rhombohedral Ag4NiTe4 (R-3)
functional: r2SCAN+rVV10
formation energy from the elements: -0.11 eV per atom

orthorhombic Sc3Si (Cmcm)
functional: DFT (r2SCAN)
largest atomic magnetic moment: 0.30 μ_B
μ_0M_s: 0.00 T
absolute DOS spin polarization at EF: 0.00 %
energy of the lowest non-ferromagnetic order relative to the ferromagnetic state: -23.9 meV per magnetic atom

BeCN2 (I-4m2), (112) surface
functional: DFT (r2SCAN)
surface energy per unit area: 0.64 J m⁻²

Be2GaAl5Si2N10 (P21), (10-1) surface
functional: DFT (r2SCAN)
valence band maximum below the vacuum level: 5.68 eV

orthorhombic Mn4HTe2Br3 (P222_1)
functional: r2SCAN+rVV10
mass per unit volume: 4.59 g/cm^3
energy relative to competing phases: 89 meV per atom
cohesive energy: 3.26 eV per atom

Rh3V2O10 (P21/c)
functional: DFT (r2SCAN)
V/N: 10.3 Å³ per atom

triclinic BaCo2RuO5 (P1)
functional: r2SCAN+U
remark: the magnetic order is undecided
largest atomic magnetic moment: 2.43 μ_B
μ_0M_s: 0.00 T
absolute DOS spin polarization at EF: 100 %

2H-WS2 (P63/mmc), scheme: MBD-FI, parts: layers
functional: HSE06+MBD-FI (on r2SCAN+rVV10's structures)
E_exf (HSE06+MBD-FI): 18.7 meV/Å²

hexagonal Nb4VN6 (P-6c2)
functional: DFT (PBEsol)
bulk modulus K: 281 GPa

trigonal Ca2FeCu2ZnAs4 (P3m1)
functional: DFT (r2SCAN)
largest atomic magnetic moment: 3.19 μ_B
μ_0M_s: 0.00 T
absolute DOS spin polarization at EF: 0.00 %
energy of the lowest non-ferromagnetic order relative to the ferromagnetic state: -191 meV per magnetic atom

tetragonal Fe4Co3NiSi16 (P4/mmm)
functional: DFT (r2SCAN)
largest atomic magnetic moment: 0.66 μ_B
μ_0M_s: 0.00 T
absolute DOS spin polarization at EF: 0.00 %
energy of the lowest non-ferromagnetic order relative to the ferromagnetic state: -6 meV per magnetic atom

monoclinic Cu4Ti3O8 (P2/m), (110) slab
functional: DFT (r2SCAN)
surface energy per unit area: 0.76 J m⁻²

orthorhombic SnGe2 (Cmc2_1)
functional: DFT (r2SCAN)
theoretical bandgap energy: 0.00 eV

monoclinic Ru2IrO5 (C2/m)
functional: DFT (r2SCAN)
mass per unit volume: 8.95 g/cm^3
energy relative to competing phases: 87 meV per atom
cohesive energy: 5.23 eV per atom
density of states at the Fermi energy: 0.47 per eV per atom

Tl2Cd3Te4 (P-3m1), (01-11) surface
functional: r2SCAN+rVV10
surface energy per unit area: 0.30 J m⁻²

Ti2CrAl5 (P4/mmm)
functional: DFT (PBEsol)
bulk modulus K: 128 GPa

tetragonal Co3NiPt5 (I4mm), (001) slab
functional: DFT (r2SCAN)
surface energy per unit area: 1.64 J m⁻²

MnRu4 (R-3m)
functional: DFT (r2SCAN)
G: 151 GPa
E-modulus: 380 GPa

trigonal ScNbSe4 (P3)
functional: r2SCAN+rVV10
mass per unit volume: 5.21 g/cm^3
energy relative to competing phases: 60 meV per atom
cohesive energy: 4.91 eV per atom
density of states at the Fermi energy: 0.16 per eV per atom

cubic MnFe5 (F-43m), double counting: fixed, bands: r2scan, kelvin: 600
functional: r2SCAN+DMFT at 600 K with a fixed double counting
smaller of the magnetic-ion shares of the valence and conduction band edge states in DMFT, taken as 0 when no gap exists or a wide band sets it: 0.00 %
mean long-time local moment on manganese in dynamical mean-field theory: 3.26 μ_B

orthorhombic Mg3NTe2 (Pmm2)
functional: r2SCAN+rVV10
net spin moment: 0.00 μB per atom

monoclinic PdHf2O5 (P2_1/c)
functional: DFT (r2SCAN)
V/N: 11.7 Å³ per atom

YMoSbO7 (C2/c)
functional: r2SCAN+rVV10
theoretical smallest direct gap: 3.01 eV

tetragonal NaPdZn (P4/nmm)
functional: DFT (r2SCAN)
net spin moment: 0.00 μB per atom

trigonal ZrWSe4 (P312)
functional: r2SCAN+rVV10
theoretical smallest direct gap: 0.38 eV

Cs2BiCu3F11 (Cm)
functional: hybrid DFT (HSE06)
V/N: 17.9 Å³ per atom

Gd3In5O12 (Ia-3d)
functional: DFT (r2SCAN)
theoretical bandgap energy: 2.40 eV

trigonal Sc2W (P-3)
functional: DFT (r2SCAN)
mass per unit volume: 7.10 g/cm^3
energy relative to competing phases: 91 meV per atom
cohesive energy: 5.25 eV per atom
density of states at the Fermi energy: 0.98 per eV per atom

monoclinic CBi2 (Pc)
functional: r2SCAN+rVV10
mass per unit volume: 9.09 g/cm^3
energy relative to competing phases: 29 meV per atom
cohesive energy: 4.24 eV per atom
density of states at the Fermi energy: 0.08 per eV per atom

orthorhombic TaNS (Pmmn)
functional: DFT (r2SCAN)
mass per unit volume: 6.97 g/cm^3
energy relative to competing phases: 52 meV per atom
cohesive energy: 6.41 eV per atom

orthorhombic neodymium(III) selenide (Nd2Se3) (Pnma), no spin
functional: DFT (r2SCAN)
formation energy from the elements: -2.21 eV per atom
measured: Nd2Se3 (I-43d): formation enthalpy = -941.4 kJ/mol

Mg2SnPBr3 (P21/m)
functional: r2SCAN+rVV10
mass per unit volume: 3.78 g/cm^3
energy relative to competing phases: 95 meV per atom
cohesive energy: 3.28 eV per atom